DFT results

PET-MAD-S 1.6 (machine-learned potential) predicts that mercury cadmium selenide (HgCdSe₂) (space group P3m1) has a lowest optical phonon frequency at Γ (imaginary shown as negative) of 30.20 1/cm.

rigid-ion Morse (force field) predicts that SnSi₃O₈ (space group P1) (remark: doubtful: it relaxed to a cell whose proportions differ from the given one's by over 8%) has a lowest optical phonon frequency at Γ (imaginary shown as negative) of 55.85 1/cm.

PET-OMat-S (machine-learned potential) predicts that wurtzite cadmium selenide (space group P6₃mc) (+0.75% shear strain between [11-20] and [1-100]) has a lowest optical phonon frequency at Γ (imaginary shown as negative) of 37.19 1/cm.

PBEsol gives NbGa3 (space group I4/mmm) (at 15 GPa) a lowest optical phonon frequency at Γ (imaginary shown as negative) of 108.4 1/cm.

LDA predicts that a two-dimensional structure of antimony(III) telluride has a lowest optical phonon frequency at Γ (imaginary shown as negative) of 49.15 1/cm.

PET-OMAD-S (machine-learned potential) predicts that the Zr-Ni compound Zr₂Ni (space group I4/mcm) (at 4 GPa) has a lowest optical phonon frequency at Γ (imaginary shown as negative) of 105.6 1/cm.

PBEsol predicts that CaF2-type nickel disilicide (-4.5% uniaxial strain along [001]) has a lowest optical phonon frequency at Γ (imaginary shown as negative) of 307.6 1/cm.

PBE gives strontium zirconium titanium oxide (Sr₂ZrTiO₆) (space group Amm2) (started as Amm2) a lowest optical phonon frequency at Γ (imaginary shown as negative) of 67.11 1/cm.

PET-OMAD-S (machine-learned potential) predicts that Ta2Nb2TiC5 (space group Cm) has a lowest optical phonon frequency at Γ (imaginary shown as negative) of 109.1 1/cm.

PET-MAD-S 1.6 (machine-learned potential) gives tin silicide (SnSi₃) (space group R3m) (on the lattice of GeSi3) a lowest optical phonon frequency at Γ (imaginary shown as negative) of 50.90 1/cm.

PBEsol gives cadmium beryllium selenide (Cd₂BeSe₃) (space group P3m1) a lowest optical phonon frequency at Γ (imaginary shown as negative) of 29.50 1/cm.

PBE predicts that GeSi₅C₆ (space group P3m1) (-4.5% biaxial strain in the (0001) plane) has a lowest optical phonon frequency at Γ (imaginary shown as negative) of 114.9 1/cm.